DFT results

Task: estimate the DFT-r2SCAN result for CaWB3 in P2_1/m.
Answer: calculated VBM–CBM gap 0.00 eV

Task: estimate the DFT-r2SCAN result for Y3Cu8Al3 in Immm.
Answer: reflectivity (450 nm) 53 %, reflectivity (550 nm) 61 %, reflectivity (633 nm) 68 % and reflectivity (650 nm) 68 %

Q: What does DFT-r2SCAN give for ScMgAu2Al2 in P-3m1?
A: The absolute value of the nuclear quadrupole coupling constant of magnesium is 4.41 MHz, the highest Mg NQR frequency is 1.32 MHz, the principal component of the electric field gradient at the aluminum site is 4.68 ×10²¹ V/m², the asymmetry parameter η of the Al EFG tensor is 0.00, the absolute value of the nuclear quadrupole coupling constant of aluminum is 16.6 MHz and the highest Al NQR frequency is 4.97 MHz.

Task: estimate the r2SCAN+rVV10 result for CsK2TlBr6 in R3.
Answer: volume per atom 39.5 Å³ per atom

Q: What does DFT-HSE06 give for KBeP in Pnma?
A: The calculated min. direct gap is 2.88 eV and the calculated fundamental gap including spin–orbit effects is 2.79 eV.

Task: estimate the DFT-r2SCAN result for Ba2Ca2Ga3 in C2/m.
Answer: elastic modulus c44 20.0 GPa, elastic modulus c55 11.5 GPa, elastic modulus c66 4.5 GPa, elastic modulus c15 2.3 GPa, elastic modulus c25 -5.5 GPa and elastic modulus c35 0.8 GPa

Task: estimate the DFT-r2SCAN result for Mn3Ni3Sn2 in R3m.
Answer: number of electrons in occupied 3d states per Mn atom 5.6, occupied Mn 3d band center relative to the Fermi level -3.27 eV, number of electrons in occupied 3d states per Ni atom 9.0, occupied Ni 3d band center relative to the Fermi level -1.93 eV, number of electrons in occupied 5s states per Sn atom 1.5 and occupied Sn 5s band center relative to the Fermi level -8.75 eV

Task: estimate the DFT-r2SCAN result for Sc6AgGa5 in Cmmm.
Answer: first-neighbor distance r(Sc–Ga) 2.85 angstrom and first-neighbor distance r(Sc–Ag) 2.92 angstrom

Q: What does r2SCAN+U+rVV10 give for RbTiVBr6 in C2/c?
A: The electron DOS effective mass is 10 m0, the conduction-band effective DOS at 300 K is 8e+20 per cm³, the gap to the next-higher conduction band in the same spin channel is 0.00 eV, the energy distance to the bottom of the conduction band of opposite spin is 0.72 eV, the valence-band hole effective mass is 29 m0 and the mdh* is 14 m0.

Task: estimate the r2SCAN+U result for Sr4Mn3Ge3O15 in P6_3/m.
Answer: Js 0.38 T and Fermi-level spin polarization 100 %

Task: estimate the DFT-r2SCAN result for Bi4V2O11 in P-1.
Answer: principal component of the electric field gradient at the vanadium site -3.56 ×10²¹ V/m², asymmetry parameter η of the V EFG tensor 0.49, absolute value of the nuclear quadrupole coupling constant of vanadium 4.48 MHz and highest V NQR frequency 0.935 MHz

Q: What does DFT-r2SCAN give for Sr2AgGa2 in C2/m?
A: The unscreened Drude plasma energy is 2.60 eV, the minimum Drude plasma frequency over polarization directions is 1.87 eV, the lowest plasmon energy ħω_pl is 11.10 eV, the localized surface plasmon resonance quality factor −ε1/ε2 at 633 nm is 0.30, the solar absorptance of an opaque sample is 43 % and the VLT (10 nm film) is 32 %.

Task: estimate the DFT-r2SCAN result for TaPdPt4 in C2/m.
Answer: volume per atom 15.4 Å³ per atom

Task: estimate the DFT-r2SCAN result for Ba4Pd3Ga in Pmm2.
Answer: Fermi-level density of states 0.58 per eV per atom

Q: What does r2SCAN+U give for CrVO3 in P1?
A: The electron DOS effective mass is 2.6 m0, the conduction-band effective DOS at 300 K is 1e+20 per cm³, the gap to the next-higher conduction band in the same spin channel is 0.11 eV, the energy distance to the bottom of the conduction band of opposite spin is 0.29 eV, the valence-band hole effective mass is 8.2 m0 and the mdh* is 6.1 m0.

Task: estimate the r2SCAN+rVV10 result for InSnF3 in Cmcm.
Answer: formation energy relative to the convex hull 106 meV per atom, cohesive energy 3.92 eV/atom, volumetric mass density 5.22 g cm⁻³ and E_form (SOC) -2.157 eV/atom